Simulation summary

compound & space group & case & functional & result \\
\hline
TiNbWAg & No. 47 & on the lattice of TiNbWRu & PBEsol+DMFT & largest local d moment surviving at long times in the paramagnet 0.129 μB; largest instantaneous d-shell moment m$_{inst}$ 1.741 μB; m*/m$_{band}$ 1.106 \\
CaNiMnGe$_{2}$ & No. 119 & - & PBEsol+DMFT & largest local d moment surviving at long times in the paramagnet 2.738 μB; largest instantaneous d-shell moment m$_{inst}$ 3.110 μB \\
FeB-type TiSi & No. 62 & -0.5% biaxial strain in the (001) plane & PBEsol+DMFT & largest local d moment surviving at long times in the paramagnet 0.066 μB; largest instantaneous d-shell moment m$_{inst}$ 1.639 μB; m*/m$_{band}$ 1.138 \\
Ta$_{5}$Mo$_{2}$ & No. 166 & - & PBEsol+DMFT & largest local d moment surviving at long times in the paramagnet 0.088 μB; largest instantaneous d-shell moment m$_{inst}$ 1.719 μB; m*/m$_{band}$ 1.024 \\
YTiC & P4/nmm & - & PBEsol+DMFT & largest local d moment surviving at long times in the paramagnet 0.208 μB; largest instantaneous d-shell moment m$_{inst}$ 1.562 μB; m*/m$_{band}$ 1.204 \\
La$_{2}$GaCoO$_{6}$ & No. 148 & on the lattice of La2InGaO6 & PBEsol+DMFT & largest local d moment surviving at long times in the paramagnet 3.748 μB; largest instantaneous d-shell moment m$_{inst}$ 3.778 μB \\
Hf$_{2}$V$_{3}$Ag & No. 166 & - & PBEsol+DMFT & largest local d moment surviving at long times in the paramagnet 0.363 μB; largest instantaneous d-shell moment m$_{inst}$ 1.979 μB; m*/m$_{band}$ 1.280 \\
IrRh3 & Pm-3m & - & PBEsol+DMFT & largest local d moment surviving at long times in the paramagnet 0.118 μB; largest instantaneous d-shell moment m$_{inst}$ 1.308 μB; m*/m$_{band}$ 1.148 \\
TiZn3 & P63/mmc & on the lattice of ZrZn3 & PBEsol+DMFT & largest local d moment surviving at long times in the paramagnet 0.334 μB; largest instantaneous d-shell moment m$_{inst}$ 1.845 μB; m*/m$_{band}$ 1.264 \\
Zr2Co & I4/mmm & on the lattice of Ti2Co & PBEsol+DMFT & largest local d moment surviving at long times in the paramagnet 0.233 μB; largest instantaneous d-shell moment m$_{inst}$ 1.419 μB; m*/m$_{band}$ 1.218 \\
Ta3V2W & Cmmm & - & PBEsol+DMFT & largest local d moment surviving at long times in the paramagnet 0.515 μB; largest instantaneous d-shell moment m$_{inst}$ 1.927 μB; m*/m$_{band}$ 1.281 \\
RbNiAsF$_{6}$ & No. 143 & - & PBEsol+DMFT & largest local d moment surviving at long times in the paramagnet 1.933 μB; largest instantaneous d-shell moment m$_{inst}$ 1.950 μB \\